Simulation summary

Formula	System	Functional	Remark	¹⁷O quadrupolar coupling constant C_Q [MHz]
low-density a-InGaZnO4 model with ρ = 5.53 g·cm⁻³	O atom (bonded to 2 In and 1 Ga; 3.53 Å from the defect) at interstitial H (charge +1; as a hydroxyl; nearest metals In at 2.6 Å, Zn at 2.7 Å, In at 2.8 Å, Ga at 3.0 Å and In at 3.1 Å)	LAK on r2SCAN geometries	such values missed their lab check; a learned potential made the glass	5.20